DFT results

| crystal | symmetry | case | functional | remark | result |
|---|---|---|---|---|---|
| PtPdScY | Amm2, #38 | - | r2SCAN | - | mean atomic volume 20 A^3/atom |
| Sc2YGaN4 | R3m | - | r2SCAN | - | mass density 5.420 g/cm³; average nearest-neighbor distance 2.245 Å; a 3.227 Å; c-axis length 31.04 Å; average nearest-neighbor distance at the 6-coordinate Y site 2.355 Å |
| Hg2Cd3S4Se | R3m | +3% biaxial strain in the (0001) plane | Stillinger-Weber (force field) | - | mean atomic volume 27 A^3/atom |
| VSe$_{4}$ | P4/mcc, #124 | - | HSEsol | - | DOS near E$_{F}$ (about ±0.2 eV) 0.209 states/eV per atom |
| Ag$_{2}$LiSO$_{4}$F | P$\bar{4}$2m, #111 | - | r2SCAN | - | m$_{e}$* 0.50 mₑ |
| Al$_{3}$CuTa$_{2}$ | R$\bar{3}$m, #166 | - | r²SCAN+SOC | - | calculated bandgap energy 0.0 eV |
| CdHg$_{2}$Te$_{3}$ | Imm2, #44 | - | r2SCAN | - | E$_{f}$ -0.3 eV per atom |
| Hf$_{3}$ZrCN$_{3}$ | Amm2, #38 | - | PET-OMAD-S (machine-learned potential) | without LO-TO splitting | top zone-centre optical mode 640 1/cm |